Simulation summary

gaseous PtBr(CO)2, name: bromodicarbonylplatinum | ωB97M-V//ωB97X-D3(BJ) | Br(4p) character of the attached electron's orbital at the anion's equilibrium geometry: 40 % | Pt(5d) character of the attached electron's orbital at the anion's equilibrium geometry: 34 % | C(2s) character of the attached electron's orbital at the anion's equilibrium geometry: 9 % | C(2p) character of the attached electron's orbital at the anion's equilibrium geometry: 8 % | O(2p) character of the attached electron's orbital at the anion's equilibrium geometry: 6 % | RMS radius of the excess-electron orbital in the relaxed anion: 2.0 Å
gaseous SnClBr3, name: tribromochlorotin | ωB97M-V//ωB97X-D3(BJ) | Br(4p) character of the attached electron's orbital at the anion's equilibrium geometry: 50 % | Sn(5s) character of the attached electron's orbital at the anion's equilibrium geometry: 33 % | Sn(5p) character of the attached electron's orbital at the anion's equilibrium geometry: 8 % | Cl(3p) character of the attached electron's orbital at the anion's equilibrium geometry: 6 % | RMS radius of the excess-electron orbital in the relaxed anion: 2.6 Å